{"formula": "low quartz (SiO₂)", "case": "O-site F neighboring Si-site Mg, μ_tot(q = 0) = 1 μB, μ_tot(q = -1) = 0 μB", "xc": "r2SCAN", "remark": "such values missed their lab check", "E_rel (q = 0, from the q = -1 geometry) [eV]": 0.66, "Huang–Rhys S of the final charge state 0 after a vertical transition at the geometry of charge state -1": 19, "accepting-mode phonon energy ħΩ for charge state 0, along the 0/-1 configuration coordinate [meV]": 20, "E_rel (q = -1, from the q = 0 geometry) [eV]": 1.04, "Huang–Rhys S of the final charge state -1 after a vertical transition at the geometry of charge state 0": 30, "accepting-mode phonon energy ħΩ for charge state -1, along the 0/-1 configuration coordinate [meV]": 26}
{"formula": "α-Al₂O₃", "case": "O-site F neighboring H in an interstitial position, net magnetization 0 μB (q = +2), 1 μB (q = +1), metastable geometry for q = +2", "xc": "DD-r²SCAN", "remark": "one charge is never the lowest (negative U); the pair isn't bound at some charges; from an extrapolated curve; such values missed their lab check", "E_rel (q = +1, from the q = +2 geometry) [eV]": 4.51}
{"formula": "3C-SiC", "sg": "F-43m", "case": "vacancy of C, net spin 1 μB at charge +1 and 0 μB at charge 0", "xc": "r2SCAN", "remark": "such values missed their lab check", "E_rel (q = +1, from the q = 0 geometry) [eV]": 0.68, "Huang–Rhys S of the final charge state +1 after a vertical transition at the geometry of charge state 0": 17, "accepting-mode phonon energy ħΩ for charge state +1, along the +1/0 configuration coordinate [meV]": 37, "E_rel (q = 0, from the q = +1 geometry) [eV]": 0.53, "Huang–Rhys S of the final charge state 0 after a vertical transition at the geometry of charge state +1": 12, "accepting-mode phonon energy ħΩ for charge state 0, along the +1/0 configuration coordinate [meV]": 38}
{"formula": "BN", "sg": "F4̄3m", "case": "B antisite on the N site, μ_tot(q = 0) = 2 μB, μ_tot(q = -1) = 1 μB", "xc": "DD-r²SCAN", "remark": "the spin is unsure; such values missed their lab check", "E_rel (q = 0, from the q = -1 geometry) [eV]": 0.78, "Huang–Rhys S of the final charge state 0 after a vertical transition at the geometry of charge state -1": 6.9, "accepting-mode phonon energy ħΩ for charge state 0, along the 0/-1 configuration coordinate [meV]": 105, "E_rel (q = -1, from the q = 0 geometry) [eV]": 0.85, "Huang–Rhys S of the final charge state -1 after a vertical transition at the geometry of charge state 0": 6.8, "accepting-mode phonon energy ħΩ for charge state -1, along the 0/-1 configuration coordinate [meV]": 119}